Computed values

orthorhombic LaScS3 (lanthanum scandium sulfide) in Pnma, P atom occupying a S lattice site by the study of a defect (r²SCAN, against HSE06's band edges) → E_f(defect) at E_F = (E_V + E_C)/2 for the most favorable chemical potentials 1.12 eV
monoclinic LiP (lithium phosphide) in P2_1/c, interstitial H atom by the study of a defect (r²SCAN, against HSE06's band edges) → E_f(defect) at E_F = (E_V + E_C)/2 for the most favorable chemical potentials 1.47 eV, formation energy of interstitial H⁺ with the Fermi level at the valence band maximum 0.73 eV
tetragonal Be2Ga2S5 (beryllium gallium sulfide) in P-4, P atom occupying a S lattice site by the study of a defect (r²SCAN+rVV10, against HSE06's band edges, with one trapped carrier's self-interaction removed) → E_f(defect) at E_F = (E_V + E_C)/2 for the most favorable chemical potentials -0.09 eV
orthorhombic Na2SnSe2 (sodium tin selenide) in Pnma, interstitial H atom by the study of a defect (r²SCAN+rVV10, against HSE06's band edges, with one trapped carrier's self-interaction removed) → E_f(defect) at E_F = (E_V + E_C)/2 for the most favorable chemical potentials 1.23 eV
KLiTe in P4/nmm, Li vacancy by the study of a defect (r²SCAN+rVV10, against HSE06's band edges, with one trapped carrier's self-interaction removed) → E_f(defect) at E_F = (E_V + E_C)/2 for the most favorable chemical potentials -0.09 eV
tetragonal Ca2NF in I4_1/amd, interstitial H atom by the study of a defect (r²SCAN+rVV10, against HSE06's band edges) → E_f(defect) at E_F = (E_V + E_C)/2 for the most favorable chemical potentials 0.81 eV, formation energy of interstitial H⁺ with the Fermi level at the valence band maximum -0.61 eV
RbGaO2 in I-42d, N on O's site by the study of a defect (r²SCAN, against HSE06's band edges) → E_f(defect) at E_F = (E_V + E_C)/2 for the most favorable chemical potentials 2.08 eV
cubic MgAl2S4 (magnesium aluminum sulfide) in Fd-3m, interstitial H atom by the study of a defect (r²SCAN+rVV10, against HSE06's band edges) → E_f(defect) at E_F = (E_V + E_C)/2 for the most favorable chemical potentials 1.73 eV